First-principles data

We ran DD-PBE0 on HSE06 geometries on tin at the hafnium position neighboring tungsten at the hafnium position in monoclinic HfO₂ (space group No. 14) (charge -2, spin 1, about C1 symmetry, nucleus: W with 7 O at 1.97 to 2.21 Å, part of the defect and with the most spin) (remark: transition-metal guests' couplings missed their lab check; the orbital term is left out, and may be large; the isotropic part lacks core polarization) and found that its axial ¹⁸³W hyperfine coupling b (A∥ = a + 2b) is -9.86 MHz. When N on O's site next to W on Hf's site in HfZrO4 (space group Pc) (polar orthorhombic phase, Hf and Zr in alternate (001) planes, charge 0, spin 1/2, on the O site with 2 Hf and 1 Zr at a mean 2.11 Å, about C1 symmetry, nucleus: W with 1 N at 1.77 Å and 5 O at 1.99 to 2.30 Å, part of the defect and with the most spin) is calculated with PBEsol on HSE06 geometries (remark: transition-metal guests' couplings missed their lab check; the orbital term is left out, and may be large; the isotropic part lacks core polarization), the axial ¹⁸³W hyperfine coupling b (A∥ = a + 2b) is -33.2 MHz. We ran PBEsol on HSE06 geometries on tungsten at the indium position in InGaZnO₄ (space group No. 10) (Ga and Zn ordered in rows, charge +1, spin 1, on the In site with 6 O at a mean 2.19 Å, about C2h symmetry, nucleus: W with 6 O at 2.02 to 2.13 Å, part of the defect and with the most spin) (remark: transition-metal guests' couplings missed their lab check; sensitive to the k-mesh; rough, as it's sensitive to the k-mesh; the orbital term is left out, and may be large; the isotropic part lacks core polarization) and found that its axial ¹⁸³W hyperfine coupling b (A∥ = a + 2b) is 15.2 MHz.